transition-state theory on r2SCAN+rVV10 (no better than guessing on published processes) run on bare Ru(0001) vs. methylated a-SiO2 as a SiOCH model (2.8 nm⁻² Si-CH3, 1.4 nm⁻² OH), initial uptake of bis(ethylcyclopentadienyl)ruthenium after the inhibitor pentanenitrile (100 Pa; a layer with a one-molecule gap in each cell wherever it stays), precursor supplied at 10 Pa (remark: this method missed its lab check on sticking probabilities; first steps on ideal surfaces, not a film's selectivity; one patch of a glass that a learned potential made; the limits are for a further step that takes 1 s or no time; the slab may have a lower form; this approach missed its lab check on selectivity; uptake on Ru(0001) is rough; uptake on SiOCH may be too high) finished: lower limit of log10 of the uptake-rate ratio Ru(0001)/SiOCH at 150 °C = 17.4, log10(uptake rate on Ru(0001) / uptake rate on SiOCH) at 150 °C, upper limit = 21.3
r2SCAN-D4//ωB97X-D3(BJ) run on gas-phase dissociative ionization e⁻ + V(OiPr)2 → V(OiPr)⁺ + OiPr + 2 e⁻ (remark: not checked against measurements) finished: 0 K thermochemical threshold energy = 11.04 eV
ωB97M-V//r2SCAN+rVV10 run on Si(100)-(2×1):H, one H per surface dimer atom, reaction Si-H* + SiMe3(NC4H8) → Si-SiMe3* + pyrrolidine (ligand exchange on a hydrogen-ended surface), slab model with a 1.18 nm² lateral cell (remark: not checked against measurements) finished: adsorption energy before reaction (negative if bound) = -0.62 eV, E_rxn (separated products vs. separated reactants) = 0.16 eV, E_rxn with the gaseous product still adsorbed, relative to the separated reactants = -0.27 eV, desorption energy of the gaseous product = 0.44 eV
DFT-PBEsol run on O-deficient, Y-doped monoclinic HfO2 (P21/c), 6.25% of cation sites holding Y and 1.56% of O sites empty for charge neutrality, in-plane lattice fixed to the polar phase's (001) plane at 0% biaxial strain, most stable orientation of this phase, one Hf30Y2O63 special quasirandom structure (remark: not checked against measurements) finished: shortest cell edge in the pseudocubic setting = 5.033 Å, intermediate-length cell edge in the pseudocubic setting = 5.241 Å, longest pseudocubic lattice constant = 5.277 Å
r2SCAN ΔSCF on r2SCAN+rVV10 geometries run on Mo(110) surface with a 1/2 ML (2×1) oxygen overlayer in threefold sites, C atom (bonded to 3 H and C; one of 2 alike) of intact adsorbed 3-hexyne, surface coverage 0.89 nm⁻² (remark: its lab check passed, but had no case like this; a bond of the surface opens) finished: C 1s binding energy (referenced to the Fermi level, calibrated to one measured line) = 284.37 eV
RPBE on r2SCAN+rVV10 geometries run on one Ta atom on free-standing monolayer h-BN with a four-atom hole (one N and its three neighbours) whose 6 rim atoms are replaced by O (remark: the same calculation in r2SCAN+rVV10 missed its lab check) finished: binding energy at the global-minimum site with respect to the free atom, positive if bound = 0.28 eV, saddle-point energy for permeation relative to the free atom = 0.64 eV, most favorable site energy, adatom on the perfect sheet as reference = -0.18 eV, saddle-point energy for permeation through the sheet, relative to an adatom on the pristine sheet = 0.74 eV
DFT-r2SCAN run on InGaZnO4:Y (R3m, 25% substitution on the Ga site, [Y] = 3.1×10²¹ cm⁻³), Ga and Zn ordered into separate layers, periodic impurities in the neutral charge state, lattice vectors from r2SCAN before doping, SOC off (remark: not checked against measurements) finished: number of mobile carriers per dopant in the bands of the host = 0.00
HSE06//r2SCAN+rVV10 run on initially bare GaN(10-10), after adsorbing 4.1 HF per nm², 0.99 nm² cell finished: Ev of the slab's upper half relative to E_vac = -7.95 eV, conduction band minimum of the slab's upper half relative to vacuum = -3.95 eV